Relaxed structures from a DFT study of these cases:
- an O vacancy with added S near the interface of amorphous SiO2 on monolayer MoS2
- an O vacancy near the interface of amorphous SiO2 on monolayer MoS2

They can include metastable forms and reference structures, such as a clean host or a free molecule. Learned potentials proposed many of the starting structures, and made any amorphous part.

A periodic cell (H8Mo16O85S33Si41, charge +4), relaxed in r2SCAN+rVV10:
183
Lattice="12.6898 0 0 0 10.9897 0 0 0 22.2049" pbc="T T T"
S 2.425 2.746 1.319
S 5.604 2.738 1.341
S 8.769 2.739 1.34
S 11.936 2.74 1.333
S 0.839 5.486 1.329
S 4.017 5.487 1.345
S 2.439 8.224 1.344
S 5.598 8.229 1.345
S 11.936 8.225 1.337
S 0.836 10.982 1.334
S 4.014 10.975 1.32
S 7.184 10.981 1.344
S 10.349 10.975 1.335
S 7.179 5.486 1.365
S 10.358 5.484 1.352
S 8.772 8.243 1.355
Mo 0.846 1.832 2.882
Mo 4.002 1.816 2.872
Mo 7.193 1.824 2.897
Mo 10.347 1.812 2.888
Mo 2.424 4.574 2.885
Mo 5.593 4.557 2.903
Mo 8.77 4.57 2.901
Mo 11.947 4.57 2.891
Mo 0.844 7.322 2.879
Mo 4.009 7.312 2.902
Mo 7.2 7.328 2.899
Mo 10.343 7.309 2.897
Mo 2.423 10.063 2.877
Mo 5.594 10.061 2.891
Mo 8.765 10.071 2.902
Mo 11.944 10.052 2.882
S 2.427 2.735 4.423
S 5.59 2.727 4.439
S 11.942 2.734 4.418
S 0.84 5.49 4.439
S 7.184 5.486 4.449
S 2.423 8.238 4.443
S 5.598 8.238 4.446
S 11.945 8.23 4.439
S 0.838 10.985 4.429
S 4.005 10.987 4.414
S 10.36 10.975 4.434
S 8.777 2.733 4.451
S 4.008 5.481 4.451
S 10.36 5.484 4.453
S 8.773 8.236 4.458
S 7.175 10.981 4.451
O 10.784 1.472 7.075
O 4.657 9.916 7.091
H 3.715 9.974 7.275
S 0.831 2.946 7.436
H 10.553 0.614 7.456
O 10.759 4.046 7.729
H 10.161 8.315 7.723
O 9.593 9.103 7.655
O 7.112 9.805 7.918
Si 11.438 2.614 8.019
O 11.091 6.705 7.984
H 11.989 7.019 8.14
Si 5.607 10.132 8.407
Si 8.351 9.108 8.709
Si 10.755 5.309 8.786
O 5.465 0.658 8.953
O 3.224 2.034 9.078
O 7.995 7.624 9.217
Si 1.67 2.283 9.328
O 9.261 5.362 9.356
O 11.398 2.244 9.586
O 5.564 3.188 9.603
O 6.556 5.513 9.65
O 5.219 9.088 9.563
O 0.893 0.888 9.67
Si 4.713 1.839 9.739
O 11.953 5.042 9.828
Si 7.983 6.196 9.94
O 8.659 9.984 10.023
O 11.139 10.764 10.342
Si 12.131 1.04 10.424
O 1.279 3.408 10.42
O 4.023 5.148 10.407
Si 5.522 4.566 10.453
O 1.596 6.004 10.507
Si 0.54 4.821 10.797
O 3.534 7.675 10.911
Si 4.472 8.955 10.984
Si 9.643 10.759 11.01
O 9.111 1.307 11.15
Si 3.059 6.18 11.185
O 3.517 10.24 11.228
O 4.536 1.607 11.325
O 8.112 6.152 11.551
O 12.461 1.414 11.957
O 5.863 4.399 12.036
O 10.568 6.009 12.088
Si 3.771 0.503 12.231
O 9.151 3.702 12.238
O 5.582 8.868 12.164
Si 8.624 2.182 12.431
O 0.138 4.919 12.37
O 7 2.175 12.543
Si 9.15 5.319 12.462
O 9.693 10.099 12.492
O 0.772 10.033 12.561
O 2.359 1.139 12.68
O 3.003 5.896 12.784
O 12.586 7.56 12.85
Si 0.838 0.632 12.906
Si 11.9 6.109 13.009
Si 6.056 3.313 13.215
O 4.715 10.974 13.442
Si 5.825 9.779 13.492
O 7.307 10.394 13.523
Si 0.718 8.755 13.557
O 9.116 1.331 13.745
O 2.231 8.213 13.828
Si 8.871 10.695 13.777
O 4.664 2.788 13.87
O 8.883 5.572 14.026
Si 2.74 6.704 14.165
O 0.422 0.881 14.437
O 6.894 3.895 14.489
O 11.427 5.957 14.55
O 5.664 8.882 14.808
O 0.046 9.299 14.946
O 4.125 6.743 15.016
O 1.562 6.018 15.071
O 9.389 10.028 15.137
Si 9.932 5.999 15.18
Si 4.072 2.866 15.385
O 2.865 3.904 15.453
Si 0.247 10.768 15.614
O 9.352 7.427 15.661
Si 4.881 7.916 15.829
O 3.539 1.423 15.867
Si 6.796 3.646 16.088
Si 1.795 4.861 16.182
Si 9.249 8.908 16.288
O 5.229 3.387 16.41
O 9.949 4.938 16.399
O 11.72 0.281 16.52
O 7.633 2.318 16.547
O 1.579 10.76 16.528
O 0.519 3.946 16.637
O 3.779 8.799 16.633
O 5.958 7.382 16.938
O 7.401 4.882 16.953
Si 2.641 0.851 17.082
O 7.858 9.172 17.1
O 10.515 8.969 17.284
Si 8.896 4.862 17.622
O 2.375 5.519 17.563
O 9.605 1.043 17.78
Si 11.189 0.822 17.937
O 1.888 2.05 17.865
Si 8.385 2.067 17.976
Si 0.607 3.047 18.007
Si 6.698 8.415 17.967
O 3.596 0.053 18.114
Si 3.891 9.449 18.111
O 11.968 2.189 18.331
O 9.001 3.492 18.479
O 9.242 6.103 18.576
O 5.465 9.316 18.575
O 0.002 8.422 18.703
Si 11.196 9.061 18.732
H 6.731 0.844 18.882
O 2.752 8.735 19.024
O 7.344 1.551 19.107
Si 2.059 5.263 19.146
O 11.395 10.651 19.082
O 0.933 4.076 19.226
O 7.475 7.837 19.272
H 4.015 4.266 19.526
Si 1.343 8.177 19.601
Si 8.935 7.243 19.665
O 10.157 8.319 19.761
O 1.492 6.594 19.877
O 3.404 4.866 19.965
H 0.755 9.825 20.946
O 1.06 8.916 21.046
H 8.423 5.686 21.109
O 8.839 6.554 21.147

A periodic cell (H8Mo16O85S33Si41, charge +1, net moment 1 μB), relaxed in r2SCAN+rVV10:
183
Lattice="12.6898 0 0 0 10.9897 0 0 0 22.2049" pbc="T T T"
S 2.436 2.72 1.364
S 5.622 2.719 1.375
S 8.784 2.713 1.383
S 11.952 2.714 1.375
S 0.852 5.463 1.38
S 4.03 5.463 1.387
S 7.196 5.457 1.405
S 10.374 5.459 1.397
S 2.455 8.192 1.399
S 5.617 8.203 1.391
S 8.786 8.217 1.407
S 11.947 8.194 1.394
S 4.028 10.947 1.365
S 10.364 10.944 1.382
S 0.851 10.953 1.381
S 7.2 10.952 1.387
Mo 0.854 1.8 2.926
Mo 4.027 1.798 2.91
Mo 7.2 1.796 2.937
Mo 10.367 1.79 2.931
Mo 2.44 4.544 2.93
Mo 5.608 4.54 2.943
Mo 8.789 4.538 2.946
Mo 11.958 4.543 2.938
Mo 0.855 7.291 2.938
Mo 4.032 7.287 2.95
Mo 7.204 7.293 2.949
Mo 2.442 10.037 2.928
Mo 5.609 10.043 2.936
Mo 11.956 10.033 2.933
Mo 10.364 7.287 2.952
Mo 8.78 10.039 2.95
S 2.45 2.707 4.465
S 5.606 2.704 4.484
S 8.788 2.704 4.493
S 11.952 2.707 4.466
S 0.857 5.457 4.49
S 4.023 5.452 4.497
S 7.199 5.454 4.498
S 10.373 5.452 4.501
S 2.442 8.213 4.495
S 5.617 8.213 4.495
S 8.782 8.207 4.509
S 11.959 8.206 4.497
S 10.373 10.949 4.482
S 0.856 10.959 4.481
S 4.02 10.972 4.465
S 7.189 10.959 4.497
H 4.467 8.921 6.969
O 10.599 1.434 7.169
O 4.582 9.842 7.215
H 10.6 0.504 7.427
S 0.76 2.787 7.388
O 10.686 3.969 7.747
H 11.897 6.806 7.66
H 10.159 8.315 7.742
O 9.639 9.137 7.752
O 10.973 6.641 7.875
Si 11.408 2.549 8.017
O 7.143 9.852 7.991
Si 5.61 10.13 8.437
Si 10.707 5.264 8.73
Si 8.369 9.118 8.759
O 5.397 0.676 8.872
O 3.179 2.093 9.059
O 7.969 7.62 9.201
Si 1.605 2.29 9.268
O 9.232 5.359 9.357
O 11.392 2.23 9.613
O 5.55 3.174 9.588
O 6.521 5.514 9.626
Si 4.655 1.844 9.687
O 5.326 9.129 9.667
O 0.907 0.884 9.754
O 11.92 5.078 9.78
Si 7.955 6.191 9.919
O 8.671 9.923 10.122
O 1.244 3.42 10.391
Si 5.497 4.553 10.425
O 3.991 5.12 10.373
O 11.157 10.751 10.402
Si 12.132 1.05 10.455
O 1.574 6.018 10.474
Si 0.508 4.828 10.736
O 3.56 7.648 10.847
Si 4.477 8.937 11.017
Si 3.039 6.17 11.139
Si 9.664 10.746 11.06
O 9.114 1.289 11.168
O 4.512 1.566 11.273
O 3.489 10.192 11.264
O 8.061 6.146 11.533
O 12.429 1.44 12
O 5.827 4.407 12.013
O 10.524 6.031 12.052
Si 3.754 0.494 12.212
O 9.127 3.706 12.22
O 0.109 4.947 12.318
O 5.524 8.811 12.252
Si 8.6 2.184 12.422
Si 9.116 5.326 12.436
O 6.977 2.175 12.478
O 0.75 10.052 12.554
O 9.711 10.117 12.558
O 2.352 1.139 12.678
O 2.994 5.911 12.745
O 12.551 7.583 12.813
Si 0.828 0.651 12.907
Si 11.863 6.126 12.953
Si 6.047 3.303 13.172
O 4.706 0.002 13.431
Si 0.689 8.764 13.53
Si 5.803 9.791 13.521
O 7.291 10.39 13.518
O 9.076 1.36 13.759
O 4.652 2.777 13.827
O 2.203 8.217 13.795
Si 8.846 10.728 13.803
O 8.854 5.588 13.996
Si 2.727 6.713 14.126
O 0.437 0.881 14.449
O 6.883 3.876 14.448
O 11.401 5.979 14.502
O 5.641 8.945 14.875
O 0.03 9.297 14.931
O 1.556 6.015 15.031
O 4.117 6.774 14.971
Si 9.904 6.026 15.136
O 9.333 10.08 15.185
Si 4.062 2.854 15.341
O 2.859 3.9 15.393
O 9.334 7.462 15.607
Si 0.239 10.761 15.611
O 3.513 1.414 15.815
Si 4.851 7.925 15.836
Si 6.786 3.631 16.046
Si 1.79 4.846 16.132
Si 9.227 8.914 16.292
O 5.219 3.366 16.367
O 9.934 4.968 16.357
O 11.708 0.276 16.505
O 7.64 2.32 16.512
O 1.569 10.738 16.529
O 0.512 3.935 16.588
O 3.726 8.761 16.654
O 7.382 4.879 16.905
O 5.923 7.368 16.937
Si 2.636 0.845 17.045
O 7.838 9.143 17.121
O 10.502 8.969 17.27
O 2.376 5.503 17.507
Si 8.876 4.884 17.576
O 9.595 1.054 17.767
O 1.885 2.047 17.823
Si 11.174 0.816 17.923
Si 8.38 2.087 17.949
Si 0.602 3.043 17.963
Si 6.667 8.392 17.977
O 3.609 0.063 18.071
Si 3.86 9.452 18.114
O 11.967 2.184 18.295
O 9.006 3.515 18.428
O 9.202 6.144 18.509
O 5.434 9.302 18.568
O 12.67 8.416 18.684
Si 11.177 9.058 18.725
H 6.739 0.872 18.894
O 2.71 8.792 19.042
O 7.336 1.6 19.086
Si 2.061 5.258 19.095
O 11.378 10.649 19.064
O 0.935 4.073 19.173
O 7.424 7.808 19.285
H 3.965 4.175 19.534
Si 1.312 8.179 19.602
Si 8.905 7.232 19.659
O 10.127 8.311 19.731
O 1.494 6.59 19.802
O 3.413 4.87 19.901
O 8.848 6.552 21.125
O 1.012 8.833 21.063
H 0.886 9.785 21.096
H 8.109 5.96 21.294

A periodic cell (H8Mo16O85S33Si41, charge +2), relaxed in r2SCAN+rVV10:
183
Lattice="12.6898 0 0 0 10.9897 0 0 0 22.2049" pbc="T T T"
S 2.408 2.741 1.343
S 4 10.97 1.344
S 5.596 2.74 1.36
S 8.757 2.733 1.371
S 11.923 2.735 1.359
S 0.824 5.481 1.361
S 4.004 5.484 1.37
S 7.169 5.477 1.39
S 10.344 5.478 1.383
S 2.426 8.214 1.375
S 5.589 8.225 1.369
S 8.757 8.236 1.387
S 11.92 8.218 1.371
S 0.82 10.974 1.358
S 7.173 10.975 1.37
S 10.335 10.969 1.365
Mo 0.825 1.822 2.904
Mo 3.998 1.821 2.889
Mo 7.172 1.816 2.92
Mo 10.34 1.81 2.917
Mo 2.411 4.564 2.909
Mo 5.579 4.562 2.925
Mo 8.76 4.561 2.93
Mo 11.931 4.563 2.92
Mo 0.827 7.314 2.911
Mo 4.006 7.311 2.927
Mo 7.173 7.316 2.926
Mo 10.334 7.309 2.928
Mo 2.409 10.056 2.899
Mo 5.579 10.06 2.913
Mo 8.752 10.061 2.929
Mo 11.928 10.054 2.911
S 3.989 -0.001 4.429
S 2.419 2.727 4.438
S 11.932 2.728 4.446
S 5.577 2.725 4.461
S 8.761 2.725 4.474
S 0.831 5.481 4.463
S 3.995 5.476 4.473
S 7.169 5.479 4.477
S 10.345 5.477 4.48
S 2.413 8.233 4.466
S 5.588 8.236 4.472
S 8.753 8.228 4.483
S 11.932 8.226 4.468
S 0.828 10.98 4.454
S 7.16 10.976 4.474
S 10.345 10.968 4.459
O 10.721 1.451 7.097
O 4.669 9.926 7.094
H 3.741 10.145 7.221
S 0.813 2.884 7.403
H 10.566 0.571 7.46
O 10.719 4.002 7.735
H 10.15 8.278 7.731
O 9.597 9.079 7.684
O 7.115 9.798 7.946
Si 11.447 2.585 8.002
O 11.056 6.666 7.953
H 11.981 6.93 8.003
Si 5.605 10.126 8.415
Si 8.351 9.091 8.728
Si 10.737 5.27 8.766
O 5.454 0.644 8.979
O 3.21 2.024 9.056
O 7.973 7.609 9.228
Si 1.644 2.269 9.278
O 9.251 5.353 9.359
O 11.407 2.221 9.581
O 5.548 3.173 9.608
O 5.207 9.069 9.56
O 0.906 0.864 9.691
Si 4.682 1.832 9.739
O 6.548 5.492 9.65
O 11.942 5.03 9.81
Si 7.974 6.177 9.944
O 8.665 9.954 10.048
O 11.149 10.742 10.348
Si 12.139 1.026 10.42
O 1.276 3.385 10.404
O 4.017 5.142 10.398
Si 5.513 4.55 10.458
O 1.586 5.986 10.489
Si 0.533 4.792 10.769
O 3.52 7.662 10.916
Si 4.462 8.941 10.98
Si 9.656 10.744 11.019
O 9.119 1.287 11.148
Si 3.044 6.164 11.172
O 3.507 10.223 11.229
O 4.5 1.602 11.324
O 8.093 6.133 11.554
O 12.446 1.398 11.962
O 5.842 4.391 12.043
O 10.553 5.996 12.072
Si 3.758 0.489 12.231
O 9.143 3.687 12.224
O 5.579 8.854 12.154
O 0.133 4.904 12.346
Si 8.615 2.166 12.422
O 6.992 2.158 12.495
Si 9.14 5.302 12.457
O 9.704 10.089 12.503
O 0.758 10.014 12.56
O 2.347 1.111 12.697
O 2.984 5.877 12.771
O 12.575 7.543 12.836
Si 0.823 0.615 12.905
Si 11.888 6.088 12.982
Si 6.063 3.283 13.201
O 4.711 10.955 13.433
Si 5.827 9.769 13.48
O 7.308 10.383 13.514
Si 0.702 8.734 13.552
O 9.113 1.327 13.74
O 2.215 8.191 13.827
Si 8.871 10.696 13.776
O 4.67 2.759 13.862
O 8.878 5.555 14.018
Si 2.728 6.681 14.154
O 0.403 0.859 14.436
O 6.907 3.849 14.476
O 11.424 5.939 14.527
O 5.668 8.863 14.793
O 0.033 9.278 14.944
O 4.122 6.727 14.992
O 1.56 5.989 15.065
O 9.38 10.031 15.142
Si 9.928 5.988 15.161
Si 4.084 2.839 15.378
O 2.882 3.887 15.443
O 9.36 7.422 15.638
Si 0.236 10.748 15.614
O 3.532 1.398 15.848
Si 4.88 7.898 15.807
Si 6.811 3.604 16.074
Si 1.802 4.828 16.17
Si 9.25 8.894 16.277
O 5.245 3.343 16.402
O 9.957 4.931 16.384
O 11.716 0.266 16.522
O 7.666 2.291 16.537
O 1.573 10.734 16.521
O 0.527 3.914 16.628
O 3.776 8.776 16.611
O 7.407 4.849 16.937
O 5.953 7.356 16.915
Si 2.642 0.825 17.065
O 7.853 9.147 17.087
O 10.511 8.962 17.278
O 2.378 5.495 17.549
Si 8.903 4.844 17.604
O 9.61 1.015 17.815
Si 11.194 0.793 17.948
O 1.896 2.021 17.858
Si 6.693 8.386 17.949
Si 8.395 2.053 17.977
Si 0.616 3.019 18
O 3.599 0.026 18.095
Si 3.884 9.422 18.091
O 11.979 2.162 18.333
O 9.026 3.478 18.462
O 9.238 6.092 18.553
O 5.457 9.282 18.556
O -0.001 8.376 18.68
Si 11.201 9.033 18.723
H 6.712 0.875 18.885
O 2.744 8.709 18.999
O 7.343 1.566 19.109
Si 2.069 5.238 19.134
O 11.421 10.617 19.082
O 0.947 4.049 19.215
O 7.464 7.805 19.253
H 4.005 4.207 19.518
Si 1.338 8.149 19.588
Si 8.93 7.221 19.654
O 10.157 8.29 19.745
O 3.423 4.846 19.938
O 1.503 6.567 19.862
O 1.054 8.883 21.026
H 0.74 9.79 20.951
O 8.829 6.563 21.14
H 8.187 5.85 21.205

A periodic cell (H8Mo16O85S33Si41, charge +3, net moment 1 μB), relaxed in r2SCAN+rVV10:
183
Lattice="12.6898 0 0 0 10.9897 0 0 0 22.2049" pbc="T T T"
S 0.858 0.009 1.266
S 4.036 0.004 1.25
S 7.207 0.006 1.274
S 10.373 0.003 1.268
S 2.446 2.762 1.253
S 5.629 2.76 1.268
S 8.792 2.755 1.274
S 11.959 2.757 1.266
S 0.86 5.503 1.266
S 4.039 5.506 1.274
S 7.202 5.5 1.296
S 10.384 5.502 1.29
S 2.461 8.239 1.278
S 5.624 8.248 1.273
S 11.958 8.242 1.272
S 8.793 8.258 1.291
Mo 0.861 1.843 2.812
Mo 4.033 1.841 2.8
Mo 7.209 1.836 2.825
Mo 10.373 1.834 2.822
Mo 2.45 4.589 2.815
Mo 5.611 4.582 2.832
Mo 8.796 4.588 2.834
Mo 11.967 4.585 2.826
Mo 0.862 7.339 2.814
Mo 4.041 7.335 2.831
Mo 7.212 7.334 2.829
Mo 10.37 7.333 2.831
Mo 2.447 10.08 2.806
Mo 5.613 10.081 2.819
Mo 8.793 10.087 2.833
Mo 11.963 10.073 2.814
S 4.027 0.017 4.343
S 0.863 0.011 4.361
S 7.197 0.006 4.379
S 10.383 0.002 4.367
S 5.614 2.746 4.369
S 8.796 2.748 4.378
S 2.452 2.752 4.35
S 11.964 2.75 4.358
S 0.864 5.505 4.369
S 4.03 5.5 4.379
S 7.206 5.5 4.382
S 10.383 5.501 4.386
S 2.448 8.255 4.371
S 5.623 8.258 4.377
S 8.791 8.252 4.386
S 11.969 8.25 4.373
O 10.755 1.454 7.113
O 4.689 9.963 7.058
H 3.74 10.019 7.204
H 10.533 0.582 7.468
S 0.81 2.878 7.459
H 10.147 8.319 7.743
O 9.588 9.114 7.698
O 10.761 4.034 7.761
O 11.069 6.697 7.994
O 7.109 9.816 7.962
Si 11.397 2.59 8.063
H 11.975 7.003 8.117
Si 5.592 10.14 8.408
Si 8.341 9.104 8.744
Si 10.741 5.308 8.808
O 5.448 0.655 8.986
O 3.211 2.034 9.118
O 7.972 7.612 9.223
Si 1.663 2.272 9.385
O 9.244 5.356 9.368
O 5.148 9.077 9.528
O 11.383 2.237 9.631
O 0.876 0.882 9.712
O 5.553 3.18 9.653
O 6.537 5.501 9.682
Si 4.703 1.832 9.784
O 11.949 5.053 9.843
Si 7.965 6.189 9.959
O 8.651 9.955 10.072
O 1.258 3.417 10.441
O 11.127 10.752 10.376
Si 12.111 1.03 10.471
Si 5.514 4.557 10.507
O 4.009 5.132 10.453
O 1.593 6.009 10.535
Si 0.526 4.836 10.827
O 3.549 7.66 10.966
Si 4.466 8.959 10.984
Si 9.63 10.748 11.052
O 9.105 1.296 11.173
Si 3.053 6.172 11.23
O 3.496 10.228 11.247
O 4.519 1.588 11.362
O 8.099 6.155 11.565
O 12.448 1.408 11.998
O 5.851 4.403 12.089
O 10.551 6.007 12.1
O 5.622 8.91 12.12
O 9.136 3.701 12.242
Si 3.755 0.482 12.264
O 0.125 4.928 12.395
O 6.987 2.169 12.534
Si 8.608 2.18 12.453
Si 9.132 5.317 12.48
O 9.688 10.096 12.533
O 0.755 10.026 12.602
O 2.343 1.127 12.701
O 2.974 5.886 12.824
Si 0.827 0.624 12.949
O 12.56 7.565 12.882
Si 11.871 6.113 13.031
Si 6.06 3.29 13.25
Si 5.836 9.773 13.488
O 4.69 10.936 13.471
Si 0.694 8.75 13.602
O 7.301 10.421 13.55
O 9.122 1.344 13.765
Si 8.866 10.715 13.811
O 4.66 2.768 13.9
O 2.204 8.199 13.873
O 8.856 5.578 14.035
Si 2.716 6.691 14.21
O 0.419 0.878 14.479
O 6.905 3.841 14.529
O 11.399 5.958 14.569
O 5.692 8.817 14.764
O 0.026 9.304 14.989
O 1.544 6.003 15.117
O 4.106 6.732 15.05
Si 9.897 6 15.192
O 9.375 10.042 15.171
Si 4.067 2.846 15.417
O 2.877 3.907 15.486
O 9.332 7.431 15.678
Si 0.225 10.774 15.662
Si 4.894 7.911 15.825
O 3.498 1.409 15.878
Si 6.796 3.598 16.127
Si 1.797 4.842 16.223
Si 9.238 8.909 16.308
O 5.231 3.33 16.446
O 9.922 4.925 16.397
O 11.691 0.302 16.549
O 7.659 2.294 16.604
O 3.814 8.841 16.605
O 1.544 10.759 16.593
O 0.522 3.929 16.683
O 5.957 7.381 16.95
O 7.38 4.852 16.987
Si 2.629 0.847 17.116
O 7.847 9.175 17.123
O 10.503 8.975 17.303
Si 8.883 4.853 17.63
O 2.374 5.508 17.603
O 9.607 1.032 17.895
O 1.902 2.049 17.919
Si 11.193 0.811 17.991
Si 8.39 2.07 18.044
Si 6.691 8.411 17.987
O 3.594 0.048 18.138
Si 0.614 3.038 18.057
Si 3.892 9.446 18.104
O 11.983 2.172 18.39
O 9.018 3.504 18.517
O 9.235 6.117 18.555
O 5.454 9.3 18.598
O 12.68 8.365 18.692
Si 11.199 9.04 18.743
H 6.696 0.918 18.957
O 2.745 8.698 18.978
O 11.44 10.62 19.11
O 7.343 1.593 19.187
Si 2.061 5.257 19.187
O 0.935 4.073 19.274
O 7.469 7.835 19.294
H 4.009 4.245 19.563
Si 1.341 8.166 19.587
Si 8.932 7.234 19.666
O 10.153 8.31 19.776
O 1.503 6.593 19.918
O 3.411 4.858 20.001
H 0.695 9.844 20.865
O 1.062 8.963 21
H 8.53 5.598 21.055
O 8.843 6.505 21.129

A periodic cell (H8Mo16O85S33Si41), relaxed in r2SCAN+rVV10:
183
Lattice="12.6898 0 0 0 10.9897 0 0 0 22.2049" pbc="T T T"
S 0.818 0.027 1.385
S 3.995 0.019 1.368
S 7.173 0.021 1.384
S 10.339 0.014 1.384
S 2.404 2.781 1.368
S 5.593 2.779 1.371
S 8.759 2.772 1.381
S 11.926 2.774 1.381
S 0.821 5.524 1.387
S 4 5.521 1.386
S 7.171 5.516 1.402
S 10.351 5.517 1.401
S 2.422 8.258 1.418
S 5.59 8.262 1.392
S 8.761 8.276 1.405
S 11.918 8.257 1.398
Mo 10.339 1.85 2.936
Mo 0.826 1.858 2.936
Mo 4.001 1.86 2.912
Mo 7.172 1.856 2.936
Mo 2.413 4.607 2.938
Mo 5.581 4.6 2.943
Mo 8.763 4.596 2.949
Mo 11.931 4.603 2.947
Mo 2.411 10.108 2.941
Mo 5.581 10.104 2.938
Mo 11.928 10.095 2.943
Mo 0.821 7.348 2.953
Mo 4.006 7.343 2.952
Mo 10.34 7.348 2.959
Mo 7.179 7.352 2.951
Mo 8.753 10.097 2.952
S 0.825 0.032 4.5
S 3.992 0.049 4.476
S 7.162 0.03 4.502
S 10.341 0.019 4.492
S 2.427 2.769 4.474
S 5.579 2.765 4.489
S 8.757 2.762 4.5
S 11.919 2.766 4.482
S 0.827 5.515 4.507
S 3.998 5.511 4.504
S 7.172 5.512 4.503
S 10.344 5.511 4.51
S 2.414 8.274 4.503
S 5.589 8.27 4.496
S 8.754 8.267 4.517
S 11.928 8.267 4.513
H 4.848 9.104 6.637
O 10.564 1.414 7.237
H 11.686 6.615 7.214
O 4.664 9.869 7.195
H 10.658 0.467 7.388
S 0.761 2.738 7.389
O 10.696 3.947 7.761
O 10.933 6.615 7.815
H 10.216 8.332 7.762
O 9.712 9.163 7.812
Si 11.415 2.526 8.034
O 7.204 9.878 8.021
Si 5.66 10.144 8.432
Si 10.719 5.26 8.71
Si 8.42 9.129 8.784
O 5.416 0.676 8.906
O 3.194 2.101 9.068
O 8.003 7.626 9.202
Si 1.617 2.297 9.268
O 9.265 5.364 9.388
O 11.418 2.245 9.644
O 5.564 3.183 9.585
O 6.547 5.521 9.62
Si 4.669 1.853 9.692
O 5.358 9.141 9.662
O 0.938 0.894 9.794
O 11.936 5.106 9.764
Si 7.979 6.199 9.918
O 8.704 9.906 10.171
O 1.264 3.444 10.381
Si 5.513 4.567 10.412
O 4.011 5.142 10.36
O 11.19 10.761 10.433
Si 12.158 1.066 10.48
O 1.592 6.041 10.473
Si 0.523 4.85 10.716
O 3.583 7.668 10.852
Si 4.507 8.954 11.004
Si 3.059 6.189 11.128
Si 9.698 10.751 11.085
O 9.137 1.291 11.183
O 4.526 1.592 11.284
O 3.52 10.21 11.263
O 8.066 6.157 11.537
O 12.451 1.46 12.026
O 5.835 4.416 12.003
O 10.533 6.049 12.048
Si 3.78 0.508 12.216
O 9.145 3.718 12.22
O 5.553 8.824 12.243
O 0.12 4.965 12.302
Si 8.618 2.197 12.426
Si 9.128 5.338 12.431
O 6.996 2.188 12.473
O 0.77 10.066 12.558
O 9.752 10.139 12.591
O 2.378 1.144 12.697
O 3.018 5.922 12.736
O 12.563 7.597 12.805
Si 0.853 0.663 12.92
Si 11.876 6.139 12.942
Si 6.057 3.313 13.159
O 4.733 0.007 13.432
Si 0.705 8.773 13.526
Si 5.831 9.797 13.514
O 7.317 10.404 13.514
O 9.087 1.383 13.772
O 4.67 2.771 13.817
O 2.217 8.223 13.79
Si 8.867 10.749 13.819
O 8.868 5.596 13.992
Si 2.744 6.719 14.117
O 6.885 3.899 14.435
O 0.461 0.885 14.463
O 11.416 5.99 14.492
O 5.676 8.941 14.862
O 0.045 9.298 14.928
O 1.573 6.018 15.016
O 4.131 6.786 14.967
Si 9.919 6.043 15.128
O 9.338 10.105 15.206
Si 4.069 2.855 15.326
O 2.847 3.881 15.345
O 9.349 7.483 15.583
Si 0.257 10.757 15.617
O 3.538 1.413 15.815
Si 4.87 7.937 15.829
Si 6.783 3.658 16.034
Si 1.8 4.835 16.106
O 5.212 3.4 16.349
Si 9.239 8.923 16.298
O 9.944 4.99 16.351
O 11.724 0.269 16.505
O 7.627 2.341 16.499
O 1.592 10.73 16.526
O 0.513 3.939 16.562
O 3.754 8.794 16.633
O 7.388 4.903 16.886
O 5.93 7.374 16.938
Si 2.65 0.846 17.041
O 7.847 9.141 17.122
O 10.511 8.967 17.273
O 2.412 5.469 17.476
Si 8.88 4.906 17.567
O 9.595 1.079 17.715
O 1.885 2.053 17.793
Si 11.169 0.826 17.911
Si 8.38 2.104 17.929
Si 0.602 3.047 17.941
Si 6.676 8.394 17.982
O 3.62 0.074 18.074
Si 3.876 9.463 18.107
O 11.963 2.197 18.267
O 9.004 3.532 18.409
O 9.203 6.168 18.493
O 5.45 9.318 18.561
O 12.668 8.443 18.674
Si 11.175 9.076 18.738
H 6.788 0.847 18.914
O 2.739 8.773 19.019
O 7.349 1.61 19.071
O 0.944 4.074 19.146
Si 2.076 5.252 19.068
O 11.339 10.671 19.057
O 7.424 7.812 19.291
H 3.904 4.09 19.641
Si 1.317 8.196 19.573
O 1.503 6.598 19.727
Si 8.906 7.235 19.668
O 10.125 8.317 19.73
O 3.414 4.875 19.895
O 0.96 8.93 20.964
O 8.859 6.541 21.117
H 8.064 6.068 21.385
H 1.625 8.908 21.663
